Calculated properties

When the (100) surface of YCo2Ge2 (space group I4/mmm) (7.8 Å film) is calculated with PBEsol, the work function Φ is 4.32 eV. When the CuO(101) surface (space group P4_2/mmc) (film thickness 5.1 Å) is calculated with PBEsol, the work function Φ is 5.63 eV. As measured, CuO (C2/c) has a work function of 5.34 eV (photoelectric threshold of semiconductor, surface possibly not fully clean). When the CHfNNb(11-20) surface (space group P-6m2) (film thickness 7.4 Å) is calculated with PBE, the work function Φ is 3.08 eV. We ran HSE03 on a slab cut parallel to the (010) plane of CaSb2 (about 9 Å thick, with europium in place of the outermost calcium) (remark: doubtful: this k-mesh is coarse for a metal) and found that its work function Φ is 3.76 eV. We ran PBE on the AgAu(101) surface (space group P4/mmm) (film thickness 7.0 Å) and found that its work function Φ is 4.89 eV. We ran r2SCAN on the rocksalt AsLa(110) surface (space group Fm-3m) (film thickness 6.6 Å) and found that its work function Φ is 3.40 eV. When the AlC2Ti(10-10) surface (space group R-3m) (film thickness 3.6 Å) is calculated with LDA, the work function Φ is 4.23 eV. When the Au2Cu2InSn(100) surface (space group I4mm) (film thickness 8.0 Å) is calculated with PBE, the work function Φ is 4.59 eV. We ran LDA on the AgTi2(001) surface (space group I4/mmm) (film thickness 17.8 Å) and found that its work function Φ is 4.27 eV. When the pyrite-type AuSb2(001) surface (film thickness 6.8 Å) is calculated with PBE (remark: doubtful: the cells may differ in a second way, such as a distortion that only some of them made, so their differences needn't come from the stated change), the work function Φ is 4.53 eV. We ran rev-vdW-DF2 on a 2D sheet of CoI2 (space group P-3m1) (number of layers: 1) and found that its work function Φ is 4.79 eV. We ran PBEsol on a slab cut parallel to the (10-10) plane of CaLi2 (about 11 Å thick, with yttrium in place of the outermost calcium) and found that its work function Φ is 3.10 eV.